r2SCAN+rVV10 predicts that a sheet of Al2SeS in P63mc (1 layer) (remark: doubtful) has a mean electron effective mass of 0.54 m_e.
Experiment gives MoS2 (P63/mmc) an electron mass of 0.85 m_e (approximate, electron-doped surface layer, density of order 1e13 cm-2, ARPES). PBEsol gives 3R-moly disulfide in No. 160 a mean electron effective mass of 0.59 m_e.
LDA predicts that K8Sn3SiO12 in Pm has a mean electron effective mass of 0.45 m_e.
PBEsol predicts that Mg$_{2}$PCl in No. 187 has a mean electron effective mass of 0.28 m_e.